| formula | symmetry | case | method | result |
|---|---|---|---|---|
| Sc₄RhZnGa₂ | R3̄m, no. 166 | - | r2SCAN-L | electronic density of states near the Fermi level (within about 0.4 eV) 0.542 states/eV per atom |
| CaInO₂Cl | C2/m, no. 12 | neutral Cl-site vacancy (V_Cl), 30-site supercell | r2SCAN meta-GGA | average nearest-neighbor outward relaxation at the defect site 0.057 Å; largest atomic shift in the host crystal 0.301 Å |
| RbHgBr₃ | C2/m, no. 12 | (001) face, 10.2 Å slab | MS0 | EA 3.64 eV |
| MgTiN2 | R-3m | (10-10) surface, 5.2 Å film | DFT-LDA | calculated band gap 0.00 eV |